Calculated properties

interstitial O near the interface of Hf0.5Zr0.5O2/SiO2 on Si(001), 1.5 Å into the amorphous SiO2 from interface 2, the first interface of SiO2 with Hf0.5Zr0.5O2, bonded to 1 O + 1 Si at charge 0, bonded to 2 Si at charge -2 | r²SCAN (remark: one site in one model; shallow levels aren't counted) | most stable charge state over the full Si bandgap -2 e
phosphorus on the silicon site near the SiO$_2$/silicon(001) interface, d$_{int}$ = 7.8 Å (in Si, from interface #1) | HISS (remark: one site in one model; shallow levels aren't counted) | most stable charge state over the full Si bandgap 1 e
interstitial O near the interface of HfO$_2$/SiO$_2$ on Si(110), in amorphous SiO$_2$, 0.7 Å from interface 1 (SiO$_2$ on the top Si(110) surface), bonded to 2 Si for q = 0 and 2 Si for q = -2 | HSE (remark: one site in one model; shallow levels aren't counted; the defect moves or rebonds away from this site) | most stable charge state over the full Si bandgap 0.00 e
boron on the silicon site near the Si$_4$O$_5$N$_2$/silicon(001) interface, d$_{int}$ = 3.5 Å (in Si, from interface #1) | HISS (remark: one site in one model; shallow levels aren't counted) | most stable charge state over the full Si bandgap -1 e
dangling bond on nitrogen bridging two silicon atoms, with fluorine introduced, near the interface of a Si$_2$N$_2$O film on (001)-oriented Si, d$_{int}$ = 4.6 Å (in a-Si$_2$N$_2$O, from interface #1) | HSE (remark: one site in one model; shallow levels aren't counted; a lower structure may be missing) | most stable charge state over the full Si bandgap 0.00 e
an N dangling bond (backed by two Si) with added F near the interface of Si3N4 on Si(001), 4.4 Å into the amorphous Si3N4 from interface 1 | HSE (remark: one site in one model; shallow levels aren't counted; a lower structure may be missing) | most stable charge state over the full Si bandgap 0.00 e
interstitial O near the Si(001)/HfO$_2$ interface, 0.6 Å into the Si from interface 2, the lower (001) face of Si against HfO2, bonded to 2 Si at charge 0, bonded to 1 Hf + 1 Si at charge -2 | HISS (remark: one site in one model; shallow levels aren't counted) | most stable charge state over the full Si bandgap 0.00 e